{"formula": "copper magnesium nickel oxide CuMg30NiO32", "sg": "P4/mmm, tetragonal", "xc": "r2SCAN+U", "magnetic moment on the copper atom [Bohr magnetons]": -0.72, "magnetic moment on the nickel atom [Bohr magnetons]": 1.69}
{"formula": "thallium tin selenide Tl4SnSe3", "sg": "I4/mcm, tetragonal", "xc": "HSE06", "calculated band gap with SOC [eV]": 0.10}
{"formula": "Ta6Al7 intermetallic", "sg": "R-3m, rhombohedral", "xc": "r²SCAN", "5d orbital population per Ta atom (occupied states)": 4.1, "occupied Ta 5d band centre relative to E_F [eV]": -2.31, "3p orbital population per Al atom (occupied states)": 2.3, "occupied Al 3p band centre relative to E_F [eV]": -4.32}
{"formula": "Mg2Pt2Zn3 intermetallic", "sg": "C2/m, monoclinic", "xc": "r²SCAN", "unscreened intraband plasma energy [eV]": 6.78, "unscreened plasma energy (minimum over polarisation directions) [eV]": 5.82, "ħω of the lowest plasmon [eV]": 11.79, "Q_LSP (−ε′/ε″) at 633 nm": 1.6, "solar absorptivity of the opaque material [%]": 23, "VLT (10 nm film) [%]": 38}
{"formula": "yttrium palladium telluride Y3PdTe2", "sg": "C2/m, monoclinic", "xc": "r2SCAN+rVV10", "formation energy per atom [eV/atom]": -1.31}
{"formula": "Cu1 S1 Te2 Tl1 Zr1", "sg": "Cmcm, orthorhombic", "xc": "r2SCAN+rVV10", "electric field gradient (EFG) V_zz at zirconium nuclei [×10²¹ V/m²]": -2.77, "asymmetry parameter of the electric field gradient at Zr": 0.51, "absolute value of eQV_zz/h at the zirconium nucleus [MHz]": 11.8, "highest nuclear quadrupole resonance frequency of zirconium [MHz]": 3.38, "electric field gradient (EFG) V_zz at tellurium nuclei [×10²¹ V/m²]": 10.0, "asymmetry parameter of the electric field gradient at Te": 0.08}
{"formula": "C2H15MgNO11S", "sg": "P-1, triclinic", "xc": "r2SCAN+rVV10", "density of states effective mass for electrons [mₑ]": 8.4, "effective density of states for electrons at room temperature [cm^-3]": 6.1e+20, "energy separation between the two lowest conduction bands [eV]": 0.00, "density-of-states mass m_d* for holes [mₑ]": 18, "300 K effective density of valence-band states N_V [cm^-3]": 1.9e+21, "energy separation between the two highest valence bands [eV]": 0.04}
{"formula": "strontium molybdenum fluoride SrMoF6", "sg": "R-3, rhombohedral", "xc": "r2SCAN+U", "electron effective mass [mₑ]": 33.00}
{"formula": "NaTlZrF6", "sg": "P-31c", "xc": "r2SCAN shifted to the HSE06 gap", "photon energy hν at the 1 per micron onset of direct absorption [eV]": 6.78, "calculated onset–gap separation (E_onset − E_gap) [eV]": 0.03, "photon energy hν at the 10 per micron onset of direct absorption [eV]": 6.99, "direct-transition absorption coefficient α(589 nm) [per μm]": 0.00, "ideal solar cell efficiency for a 0.5 μm thick absorber with direct absorption only [%]": 0.0}
{"formula": "La4 S2 Se1 Sn1", "sg": "P2/m, monoclinic", "xc": "r2SCAN+rVV10", "closest La–S contact distance [Å]": 2.98, "closest La–Se contact distance [Å]": 3.10, "closest La–Sn contact distance [Å]": 3.13}
{"formula": "Sr2CrSnO6", "sg": "P4/mmm", "xc": "r2SCAN+U", "density of states effective mass for electrons [mₑ]": 14, "effective density of states for electrons at room temperature [cm^-3]": 1.4e+21, "separation between the lowest conduction band and the next one of the same spin [eV]": 1.17, "m_h* [mₑ]": 3.4, "density-of-states mass m_d* for holes [mₑ]": 5.8, "300 K effective density of valence-band states N_V [cm^-3]": 3.5e+20}
{"formula": "CsRbPb2Bi2 intermetallic", "sg": "Imm2, orthorhombic", "xc": "r2SCAN+rVV10", "hole effective mass along b [mₑ]": 0.10, "hole effective mass along [001] [mₑ]": 3.5}
{"formula": "Mg2AuAl3", "sg": "P63/mmc", "xc": "r²SCAN", "unscreened intraband plasma energy [eV]": 5.08, "unscreened plasma energy (minimum over polarisation directions) [eV]": 3.79, "ħω of the lowest plasmon [eV]": 13.49, "Q_LSP (−ε′/ε″) at 633 nm": 0.48, "solar absorptivity of the opaque material [%]": 27, "VLT (10 nm film) [%]": 13}
{"formula": "CrAu8In2 intermetallic", "sg": "Immm, orthorhombic", "xc": "r²SCAN", "5p orbital population per In atom (occupied states)": 2.4, "occupied In 5p band centre relative to E_F [eV]": -4.09}
{"formula": "Sc4AuGeC", "sg": "Cmcm", "xc": "r²SCAN", "average volume per atom [Å³ per atom]": 19.2}
{"formula": "CaCuZn", "sg": "Pnma", "xc": "r²SCAN", "remark": "metallic, and in good metals electrons carry most of the heat", "B/G": 2.83, "compressional wave velocity [km s⁻¹]": 4.16, "shear wave velocity [km s⁻¹]": 2.04, "Debye-averaged speed of sound [km s⁻¹]": 2.29, "θ_Debye [K]": 254, "minimum phonon thermal conductivity [W/(m K)]": 0.64}
{"formula": "K2MnCl6", "sg": "Fm-3m", "xc": "r2SCAN+U", "average volume of potassium atoms by Bader partitioning [Å³]": 21.4, "average volume of manganese atoms by Bader partitioning [Å³]": 8.3, "average volume of chlorine atoms by Bader partitioning [Å³]": 29.6}
{"formula": "HfNiAl", "sg": "P-62m", "xc": "r²SCAN", "average Bader charge of Hf [e]": 1.51, "average Bader charge of Ni [e]": -2.59, "average Bader charge of Al [e]": 1.07}
{"formula": "Cs2 F10 O1 Os2", "sg": "P2/c, monoclinic", "xc": "r²SCAN", "formation energy per atom [eV/atom]": -2.36}
{"formula": "Co13Zn3 intermetallic", "sg": "Amm2, orthorhombic", "xc": "r²SCAN", "3d orbital population per Co atom (occupied states)": 7.8, "occupied Co 3d band centre relative to E_F [eV]": -3.12, "3d orbital population per Zn atom (occupied states)": 10, "occupied Zn 3d band centre relative to E_F [eV]": -7.73}
{"formula": "sodium calcium protactinium telluride Na3Ca2PaTe6", "sg": "C2/m, monoclinic", "xc": "r2SCAN+rVV10", "6d orbital population per Pa atom (occupied states)": 2.8, "5f orbital population per Pa atom (occupied states)": 1.7, "DOS-weighted average of E − E_VBM over occupied Pa 5f states [eV]": -0.62, "5s orbital population per Te atom (occupied states)": 1.8, "DOS-weighted average of E − E_VBM over occupied Te 5s states [eV]": -9.70, "5p orbital population per Te atom (occupied states)": 4.9}
{"formula": "V4Mo3Mn", "sg": "P4/mmm", "xc": "r²SCAN", "max. atomic-sphere spin moment m_s [Bohr magnetons]": 2.87}
{"formula": "TaNi4Cu intermetallic", "sg": "F-43m, cubic", "xc": "r²SCAN", "ε″ (interband, 0.5 eV)": 123, "ε″ (interband, 0.75 eV)": 87, "ε″ (interband, 1 eV)": 46, "ε″ (interband, 1.25 eV)": 51, "ε″ (interband, 1.5 eV)": 42, "ε″ (interband, 2 eV)": 21}
{"formula": "Sc4Ru3Au intermetallic", "sg": "P4/mmm, tetragonal", "xc": "r²SCAN", "closest Sc–Ru contact distance [Å]": 2.76, "closest Sc–Au contact distance [Å]": 2.84}